Simulation summary

AlAgTe₂ in I4̄2d; HSE06@PBE; calculated minimum direct energy gap 1.994 eV; vs lab value: band gap 2.27 eV (chalcopyrite, direct)
Rb2GeSe3 in C2/m; PBE0@PBE; calculated minimum direct energy gap 3.221 eV
cubic diamond (C); vdW-DF-cx; calculated minimum direct energy gap 5.611 eV; vs lab value: smallest direct gap 7.4 eV (diamond, 300 K)
Pb2BiTaO6 in R-3; PBE0@PBE; calculated minimum direct energy gap 3.641 eV
LiInO2 in P-6m2; GW (G₀W₀@PBE); calculated minimum direct energy gap 1.944 eV
Mg8S7Se in P3m1, +1% uniaxial strain along [0001]; HSE06@PBE; calculated minimum direct energy gap 3.649 eV
ordered HfSe₁.₇₅Te₀.₂₅ in Cm; optB88-vdW; calculated minimum direct energy gap 0.348 eV
BiSbO4 in Cmmm, +1.6% biaxial strain in the (001) plane, other dimensions held; HSE06@PBE; calculated minimum direct energy gap 2.896 eV
ZnPbTe₂ in R3m; r2SCAN; calculated minimum direct energy gap 1.621 eV
Sn₅CdS₆ in Pm, ε_biax = +1.5% in the (010) plane, all other strains zero; r2SCAN; calculated minimum direct energy gap 1.012 eV
SnSrS₃ in R3m; HSE06@PBE; calculated minimum direct energy gap 1.014 eV
Bi₂O₃ in P3̄m1, pressure: 3 GPa; PBE+D3(BJ); calculated minimum direct energy gap 1.592 eV; vs lab value: Bi2O3 (β, tetragonal, P-421c) at ambient pressure: band gap 2.58 eV